First-principles data

- a Si dangling bond (backed by three N) near the interface of Si3N4 on the polar faces of Al0.25Ga0.75N, 5.1 Å into the amorphous Si3N4 from interface 2, the N face, (000-1), of Al0.25Ga0.75N against Si3N4, total charge 0, reaction: among the atoms of Si-H + NH3, a step that breaks Si-H, Si-H and N-H and forms Si-H, Si-H and H-N: DFT (r2SCAN) (remark: one path at one site in one model; not checked against measurements) initial-state energy relative to the isolated neutral passivated site and gas-phase NH$_3$ 0.53 eV, ΔE of the final state (reference: passivated site alone at q = 0 and free NH$_3$) 0.53 eV